Computed values

At the PBEsol+DMFT level, Co1 Ga1 Ru1 Ta1 (F-43m, cubic) shows a largest long-lived d-shell local moment in the paramagnetic state of 0.555 μ_B and a largest instantaneous d-electron local moment of 1.485 μ_B. At the PBEsol+DMFT level, Sc3CoRh2Pt6 (C2/m) shows a largest long-lived d-shell local moment in the paramagnetic state of 1.491 μ_B, a largest instantaneous d-electron local moment of 1.821 μ_B and a m*/m_band of 2.206. According to PBEsol+DMFT, Rh1 Ti7 (Immm, orthorhombic) has a largest long-lived d-shell local moment in the paramagnetic state of 0.226 μ_B, a largest instantaneous d-electron local moment of 1.685 μ_B and a m*/m_band of 1.232. According to PBEsol+DMFT, Pd1 S4 Sn1 (P-1, triclinic) has a largest long-lived d-shell local moment in the paramagnetic state of 0.000 μ_B and a largest instantaneous d-electron local moment of 0.993 μ_B. According to PBEsol+DMFT, neutral P(Fe) in Fe1 Nb4 P1 (P4/mcc, tetragonal) (24-atom cell) has a largest long-lived d-shell local moment in the paramagnetic state of 0.276 μ_B and a largest instantaneous d-electron local moment of 1.794 μ_B. At the PBEsol+DMFT level, Al1 Mo1 O6 Sr2 (Fm-3m, cubic) shows a largest long-lived d-shell local moment in the paramagnetic state of 0.644 μ_B and a largest instantaneous d-electron local moment of 1.666 μ_B. At the PBEsol+DMFT level, Li(Ni) in L12 PtNi3 (Pm-3m, cubic) (1 in 24) shows a largest long-lived d-shell local moment in the paramagnetic state of 0.469 μ_B and a largest instantaneous d-electron local moment of 1.060 μ_B. At the PBEsol+DMFT level, Cl(S) (site 1 of 4) in Cr5 Cs1 S8 (C2/m, monoclinic) (12.5% Cl) (remark: not the ground state) shows a largest long-lived d-shell local moment in the paramagnetic state of 3.818 μ_B and a largest instantaneous d-electron local moment of 3.952 μ_B. At the PBEsol+DMFT level, the (100) face of Fe1 Ir2 (C2/m, monoclinic) (9.3 Å film) (remark: not the ground state) shows a largest long-lived d-shell local moment in the paramagnetic state of 2.009 μ_B and a largest instantaneous d-electron local moment of 2.511 μ_B. At the PBEsol+DMFT level, Ir3 Ru2 Zn1 (P4/mmm, tetragonal) shows a largest long-lived d-shell local moment in the paramagnetic state of 0.105 μ_B and a largest instantaneous d-electron local moment of 1.571 μ_B. According to PBEsol+DMFT, Ga2 Mg1 Rh4 Zn1 (P4/mmm, tetragonal) has a largest long-lived d-shell local moment in the paramagnetic state of 0.042 μ_B, a largest instantaneous d-electron local moment of 1.107 μ_B and a m*/m_band of 1.112. At the PBEsol+DMFT level, Na2ScCrSe4 (P2/m) shows a largest long-lived d-shell local moment in the paramagnetic state of 3.267 μ_B and a largest instantaneous d-electron local moment of 3.458 μ_B. At the PBEsol+DMFT level, the (110) surface of Sc3MnNi2 (P4/mmm) (6.6 Å film) shows a largest long-lived d-shell local moment in the paramagnetic state of 3.412 μ_B and a largest instantaneous d-electron local moment of 3.550 μ_B. At the PBEsol+DMFT level, the (010) face of B4 Mn2 Ta1 (Immm, orthorhombic) (4.7 Å film) shows a largest long-lived d-shell local moment in the paramagnetic state of 2.518 μ_B and a largest instantaneous d-electron local moment of 2.979 μ_B. According to PBEsol+DMFT, P(C) in C1 Cr1 Hf1 N1 (P4/mmm, tetragonal) (1 in 8) has a largest long-lived d-shell local moment in the paramagnetic state of 2.819 μ_B and a largest instantaneous d-electron local moment of 3.113 μ_B. According to PBEsol+DMFT, TaCo2Ga (Fm-3m) has a largest long-lived d-shell local moment in the paramagnetic state of 0.471 μ_B, a largest instantaneous d-electron local moment of 1.451 μ_B and a m*/m_band of 1.831. According to PBEsol+DMFT, H1 Ni2 (P-3m1, trigonal) has a largest long-lived d-shell local moment in the paramagnetic state of 0.199 μ_B, a largest instantaneous d-electron local moment of 1.013 μ_B and a m*/m_band of 1.899. According to PBEsol+DMFT, Hf(Y) in C15 YCo2 (1 in 8) has a largest long-lived d-shell local moment in the paramagnetic state of 0.386 μ_B and a largest instantaneous d-electron local moment of 1.508 μ_B. At the PBEsol+DMFT level, Mn2IrPtSn2 (P-4m2) shows a largest long-lived d-shell local moment in the paramagnetic state of 3.842 μ_B and a largest instantaneous d-electron local moment of 3.958 μ_B. According to PBEsol+DMFT, Co3 Si1 (I4/mcm, tetragonal) has a largest long-lived d-shell local moment in the paramagnetic state of 0.339 μ_B and a largest instantaneous d-electron local moment of 1.450 μ_B. At the PBEsol+DMFT level, Au1 Cu2 In4 Ni5 (P3m1, trigonal) shows a largest long-lived d-shell local moment in the paramagnetic state of 0.186 μ_B and a largest instantaneous d-electron local moment of 0.985 μ_B. According to PBEsol+DMFT, Co1 Ga1 Ge1 (P4/nmm, tetragonal) has a largest long-lived d-shell local moment in the paramagnetic state of 0.290 μ_B, a largest instantaneous d-electron local moment of 1.377 μ_B and a m*/m_band of 1.476. At the PBEsol+DMFT level, a (110) film of RuCo2Al (about 8 Å thick, with Ga for the outermost Al) shows a largest long-lived d-shell local moment in the paramagnetic state of 1.025 μ_B, a largest instantaneous d-electron local moment of 1.635 μ_B and a m*/m_band of 2.645. According to PBEsol+DMFT, Co1 Pt2 Sc1 (P4/mmm, tetragonal) has a largest long-lived d-shell local moment in the paramagnetic state of 1.339 μ_B, a largest instantaneous d-electron local moment of 1.748 μ_B and a m*/m_band of 3.740. At the PBEsol+DMFT level, RhCo4 (P-6m2) shows a largest long-lived d-shell local moment in the paramagnetic state of 0.805 μ_B and a largest instantaneous d-electron local moment of 1.658 μ_B. At the PBEsol+DMFT level, neutral V(O) (3-fold site) in Ca2 Mn1 O6 Sb1 (C2/m, monoclinic) (40-atom cell) (remark: not the ground state) shows a largest long-lived d-shell local moment in the paramagnetic state of 3.909 μ_B and a largest instantaneous d-electron local moment of 3.995 μ_B. At the PBEsol+DMFT level, the (110) face of Ir1 La2 Pd1 (Fm-3m, cubic) (7.6 Å film) shows a largest long-lived d-shell local moment in the paramagnetic state of 0.011 μ_B, a largest instantaneous d-electron local moment of 0.747 μ_B and a m*/m_band of 1.001. At the PBEsol+DMFT level, Co1 Mo1 P2 (P6_3/mmc, hexagonal) shows a largest long-lived d-shell local moment in the paramagnetic state of 0.090 μ_B, a largest instantaneous d-electron local moment of 1.725 μ_B and a m*/m_band of 1.167. At the PBEsol+DMFT level, P(O) (site 2 of 5) in Li4 Mo1 O5 (P-1, triclinic) (1 in 20) shows a largest long-lived d-shell local moment in the paramagnetic state of 0.164 μ_B and a largest instantaneous d-electron local moment of 1.627 μ_B. At the PBEsol+DMFT level, a (100) film of MnAl (about 8 Å thick (on the ordered crystal's own axes), with In for the outermost Al) shows a largest long-lived d-shell local moment in the paramagnetic state of 2.879 μ_B and a largest instantaneous d-electron local moment of 3.193 μ_B. At the PBEsol+DMFT level, the (11-20) face of Al1 As1 C2 Mn4 (P-6m2, hexagonal) (7.3 Å film) shows a largest long-lived d-shell local moment in the paramagnetic state of 2.164 μ_B and a largest instantaneous d-electron local moment of 2.723 μ_B. According to PBEsol+DMFT, the (101) face of MoSi2-type Ti2Pd (I4/mmm, tetragonal) (8.8 Å film) has a largest long-lived d-shell local moment in the paramagnetic state of 0.422 μ_B, a largest instantaneous d-electron local moment of 1.744 μ_B and a m*/m_band of 1.274.